Computed values

* LaAlGe in I41md: r2SCAN meta-GGA reflection dip wavelength λ_dip 510 nm, minimum reflectance of the dip 42 %
* orthorhombic Mg2ZrIr2 in Cmmm, No. 65: r2SCAN meta-GGA reflection dip wavelength λ_dip 430 nm, minimum reflectance of the dip 44 %
* tetragonal La2Ni4PtSb3 in P-4m2, No. 115: r2SCAN meta-GGA reflection dip wavelength λ_dip 390 nm, minimum reflectance of the dip 35 %
* trigonal BaIn2Ge2 in P-3m1, No. 164: r2SCAN meta-GGA reflection dip wavelength λ_dip 580 nm, minimum reflectance of the dip 46 %
* orthorhombic SrMgAgAl2 in Imm2, No. 44: r2SCAN meta-GGA reflection dip wavelength λ_dip 700 nm, minimum reflectance of the dip 54 %
* hexagonal Zr4C3P in P63/mmc, No. 194: r2SCAN meta-GGA reflection dip wavelength λ_dip 650 nm, minimum reflectance of the dip 40 %
* tetragonal BaScGe in P4/nmm, No. 129: r2SCAN meta-GGA reflection dip wavelength λ_dip 420 nm, minimum reflectance of the dip 39 %
* Mg2NiIn2 in Ibam: r2SCAN meta-GGA reflection dip wavelength λ_dip 550 nm, minimum reflectance of the dip 61 %